First-principles data

## InGaZnO4 (amorphous), Zn atom (bonded to 4 O; 2.52 Å from the defect) at an O vacancy holding two H (charge +2; as one H on metal and a hydroxyl; the missing O was bonded to 3 In and 1 Ga; nearest metals In at 2.1 Å, In at 2.2 Å, Ga at 2.3 Å, In at 2.4 Å and Ga at 3.4 Å)
HSE06 on r2SCAN geometries results
remark: such values missed their lab check; a learned potential made the glass
quadrupole coupling C_Q of ⁶⁷Zn: 16.3 MHz